DFT (r2SCAN) predicts that the Sc3HfCu2(110) surface (space group P4mm, tetragonal) (t_film = 4.5 Å) has an average DOS within approximately ±0.2 eV of the Fermi level of 0.815 states/eV per atom, a spin polarisation in the vicinity of the Fermi level of 17.45 % and a highest spin moment of any atom of 0.136 μB. SOGGA predicts that the LaScNi2Ga2(10-10) surface (space group P-3m1, trigonal) (t_film = 3.7 Å) has an average DOS within approximately ±0.2 eV of the Fermi level of 0.955 states/eV per atom. DFT (r2SCAN) gives the Au7Zn2Ga2(010) surface (space group Imm2, orthorhombic) (t_film = 12.4 Å) (remark: doubtful) an average DOS within approximately ±0.2 eV of the Fermi level of 0.238 states/eV per atom. hybrid DFT (HSE06) gives the AuInSb(11-20) surface (space group P3m1, trigonal) (t_film = 6.1 Å) an average DOS within approximately ±0.2 eV of the Fermi level of 0.272 states/eV per atom. DFT-PBEsol predicts that a thin (11-20)-oriented layer of Mg3Pd (~12 Å thick, outermost Mg replaced by Cd) has an average DOS within approximately ±0.2 eV of the Fermi level of 0.493 states/eV per atom. DFT-PBEsol gives the YCr6Ge6(10-11) surface (space group P6/mmm, hexagonal) (t_film = 3.9 Å) an average DOS within approximately ±0.2 eV of the Fermi level of 0.564 states/eV per atom. HSEsol+SOC gives the (110) surface of LaYRuCu (space group F-43m) (9.8 Å film) (remark: doubtful) an average DOS within approximately ±0.2 eV of the Fermi level of 0.595 states/eV per atom. rMS-RPBEl predicts that the SnGe4C(100) surface (space group I-4m2, tetragonal) (7.6 Å film with H-terminated surfaces) has an average DOS within approximately ±0.2 eV of the Fermi level of 0.047 states/eV per atom. DFT (r2SCAN) gives the (001) surface of Eu5Pd2 (space group C2/c) (11.4 Å film) an average DOS within approximately ±0.2 eV of the Fermi level of 0.983 states/eV per atom, a spin polarisation in the vicinity of the Fermi level of 43.67 % and a highest spin moment of any atom of 7.053 μB. DFT (r2SCAN) gives a thin (10-10)-oriented layer of La3Pt2NiSn3 (ca. 13 Å thick, in the ordered crystal's own setting) an average DOS within approximately ±0.2 eV of the Fermi level of 0.471 states/eV per atom. hybrid DFT (HSE06) gives the Pt2Ni3Al5(101) surface (space group P4/mmm, tetragonal) (t_film = 11.6 Å) an average DOS within approximately ±0.2 eV of the Fermi level of 0.303 states/eV per atom. DFT-PBEsol predicts that the Zr2AuAl2(100) surface (space group P4/mbm, tetragonal) (t_film = 9.8 Å) has an average DOS within approximately ±0.2 eV of the Fermi level of 0.700 states/eV per atom. DFT-PBEsol predicts that the (100) surface of MgLu2Ge2 (space group P4/mbm) (10.6 Å film) has an average DOS within approximately ±0.2 eV of the Fermi level of 0.434 states/eV per atom. DFT-PBEsol predicts that the FeZn2(001) surface (space group I41/amd, tetragonal) (t_film = 5.4 Å) has an average DOS within approximately ±0.2 eV of the Fermi level of 0.664 states/eV per atom, a spin polarisation in the vicinity of the Fermi level of -34.42 % and a highest spin moment of any atom of 2.378 μB. DFT-PBEsol predicts that the TaNi3(0001) surface (space group R-3m, rhombohedral) (t_film = 6.4 Å) has an average DOS within approximately ±0.2 eV of the Fermi level of 0.663 states/eV per atom. hybrid DFT (HSE06) gives the PdTe(11-20) surface (space group R3m, rhombohedral) (t_film = 5.5 Å) an average DOS within approximately ±0.2 eV of the Fermi level of 0.287 states/eV per atom. AM05 predicts that the (10-11) surface of Ni2Se3 (space group R-3c) (5.0 Å film) has an average DOS within approximately ±0.2 eV of the Fermi level of 0.787 states/eV per atom. DFT-PBEsol predicts that the TiCu3O4(010) surface (space group Cm, monoclinic) (t_film = 4.4 Å) has an average DOS within approximately ±0.2 eV of the Fermi level of 0.653 states/eV per atom. BLYP predicts that a thin (0001)-oriented layer of Mg6Ir2Rh (film thickness ~8 Å, plane indexed on the ordered lattice, In replacing the outermost Mg atoms) has an average DOS within approximately ±0.2 eV of the Fermi level of 0.295 states/eV per atom. vdW-DF gives the Ir2Pt(010) surface (space group Cmcm, orthorhombic) (t_film = 11.6 Å) an average DOS within approximately ±0.2 eV of the Fermi level of 1.143 states/eV per atom. DFT-PBEsol gives InBi3Te4 (space group I4/mmm, tetragonal) an average DOS within approximately ±0.2 eV of the Fermi level of 0.517 states/eV per atom. optPBE-vdW gives the BaMg3(0001) surface (space group P63/mmc, hexagonal) (t_film = 8.0 Å) an average DOS within approximately ±0.2 eV of the Fermi level of 0.973 states/eV per atom. DFT (LDA) predicts that Mg3PtAu2 (space group P4/mmm, tetragonal) has an average DOS within approximately ±0.2 eV of the Fermi level of 0.320 states/eV per atom. optB88-vdW predicts that the (0001) surface of Ba2Ca7 (space group P-31m) (9.7 Å film) has an average DOS within approximately ±0.2 eV of the Fermi level of 1.231 states/eV per atom.